Simulation summary

crystal & symmetry & system & method & mean electronic relative permittivity & long-wavelength refractive index (mean over directions) & measured \\
\hline
tantalum oxide Ta$_2$O$_5$ & Cmmm & +1.5% shear strain between [001] and [100] & PBEsol+D3(BJ)-ATM & 5.400 & 2.324 & unstrained Ta2O5 (phase not stated): electronic permittivity 4.84 (from refractive index squared), refractive index 2.24 (single crystal, at 514.5 nm) \\